First-principles data

Crystal, Space group, Case, Functional, Result
rhombohedral IrCsSe2, "R-3m, #166", constrained to the CsIrS2 lattice, r2SCAN, average distance from each atom to its closest neighbor 2.679 Å; average Se-site bond length (3 nearest neighbors) 2.476 Å
delta-SnAu, -, "ε_[11-20] = +0.5%, uniaxial", r2SCAN, average distance from each atom to its closest neighbor 2.838 Å
monoclinic BiK3Se4, "C2/m, #12", constrained to the Ag3BiSe4 lattice, PBEsol, average distance from each atom to its closest neighbor 2.710 Å; average first-shell bond length around the K site 2.837 Å
orthorhombic molybdenum diphosphide (MoP2), "Cmc21, #36", shear strain of +4.5% between the [001] and [010] directions, r2SCAN, average distance from each atom to its closest neighbor 2.263 Å; minimum distance from Mo to its nearest neighbors 2.470 Å; maximum first-shell bond length around molybdenum 2.557 Å
orthorhombic Cd2Hg2MgS5, "Imm2, #44", constrained to the MgHg2Zn2S5 lattice, HSE06, average distance from each atom to its closest neighbor 2.444 Å; average Cd-site bond length (4 nearest neighbors) 2.469 Å
ScAgS2, P-3m1, on the lattice of ScAgSe2, r2SCAN, average distance from each atom to its closest neighbor 2.737 Å; average S-site bond length (6 nearest neighbors) 2.800 Å
cubic vanadium disulfide (VS2), "Pa-3, #205", constrained to the MnS2 lattice, r2SCAN, average distance from each atom to its closest neighbor 2.161 Å; average V-site bond length (6 nearest neighbors) 2.324 Å
rhombohedral Zn3Cd2O5, "R3m, #160", constrained to the Mg2Zn3O5 lattice, HSE06, average distance from each atom to its closest neighbor 1.928 Å; average Cd-site bond length (4 nearest neighbors) 2.077 Å
cubic NbV, "Fd-3m, #227", constrained to the TaNb lattice, PBEsol, average distance from each atom to its closest neighbor 2.838 Å; average V-site bond length (8 nearest neighbors) 2.838 Å
monoclinic PbSrBa2S4, "P2/m, #10", constrained to the Ba2SrPbSe4 lattice, r2SCAN, average distance from each atom to its closest neighbor 3.191 Å; average S-site bond length (6 nearest neighbors) 3.220 Å
L21 GaNi2Hf, -, constrained to the TiNi2Ga lattice, r2SCAN, average distance from each atom to its closest neighbor 2.526 Å; average Hf-site bond length (8 nearest neighbors) 2.526 Å
hexagonal In2ZnCu, "P63/mmc, #194", constrained to the IrZnIn2 lattice, r2SCAN, average distance from each atom to its closest neighbor 2.708 Å; average Cu-site bond length (11 nearest neighbors) 2.826 Å
trigonal AlGa5In2As8, "P3m1, #156", constrained to the In2Ga5AlP8 lattice, r2SCAN, average distance from each atom to its closest neighbor 2.397 Å; average As-site bond length (4 nearest neighbors) 2.415 Å
tetragonal BeMgGe2P4, "I-4, #82", "(001) plane strained biaxially by -3.6%, remaining dimensions unchanged", r2SCAN, average distance from each atom to its closest neighbor 2.216 Å; minimum distance from Ge to its nearest neighbors 2.288 Å; maximum first-shell bond length around germanium 2.306 Å
orthorhombic InHg2KSe4, "I222, #23", shear strain of +1.5% between the [100] and [010] directions, r2SCAN, average distance from each atom to its closest neighbor 2.633 Å; minimum distance from Se to its nearest neighbors 2.477 Å; maximum first-shell bond length around selenium 2.613 Å
wurtzite zinc oxide, "P63mc, #186", shear strain of +3% between the [0001] and [11-20] directions, r2SCAN, average distance from each atom to its closest neighbor 1.975 Å; minimum distance from Zn to its nearest neighbors 1.975 Å; maximum first-shell bond length around zinc 1.980 Å
NiCuAs, P4/nmm, on the lattice of NiZnAs, r2SCAN, average distance from each atom to its closest neighbor 2.437 Å; average Cu-site bond length (10 nearest neighbors) 2.702 Å
TaSe2, R-3m, +1.12% shear strain between [1-100] and [11-20], r²SCAN+D3(BJ), average distance from each atom to its closest neighbor 2.587 Å; minimum distance from Ta to its nearest neighbors 2.587 Å; maximum first-shell bond length around tantalum 2.593 Å
CsScGeBr6, P312, +4.5% shear strain between [11-20] and [0001], r2SCAN, average distance from each atom to its closest neighbor 2.777 Å; minimum distance from Br to its nearest neighbors 2.657 Å; maximum first-shell bond length around bromine 2.801 Å
tetragonal AgNb8, "I4/mmm, #139", "(001) plane strained biaxially by +1%, remaining dimensions unchanged", r2SCAN, average distance from each atom to its closest neighbor 2.845 Å; minimum distance from Ag to its nearest neighbors 2.919 Å; maximum first-shell bond length around silver 3.392 Å
rhombohedral chlorine (Cl), "R-3m, #166", -, HSE06+D3, average distance from each atom to its closest neighbor 1.967 Å; cell parameter a 4.101 Å; lattice constant c 14.00 Å; average first-shell bond length around the Cl site 1.967 Å
rhombohedral AlLuY2O6, "R-3, #148", "(10-10) plane strained biaxially by +2%, remaining dimensions unchanged", r2SCAN, average distance from each atom to its closest neighbor 2.034 Å; minimum distance from Lu to its nearest neighbors 2.205 Å; maximum first-shell bond length around lutetium 2.228 Å
FeMn3B2, Fmm2, "+2% biaxial strain in the (001) plane, other dimensions held", r2SCAN, average distance from each atom to its closest neighbor 2.131 Å; minimum distance from Mn to its nearest neighbors 2.168 Å; maximum first-shell bond length around manganese 2.723 Å
Sn3Si7, I-4m2, "-1.5% biaxial strain in the (001) plane, other dimensions held", r2SCAN, average distance from each atom to its closest neighbor 2.445 Å; minimum distance from Si to its nearest neighbors 2.378 Å; maximum first-shell bond length around silicon 2.538 Å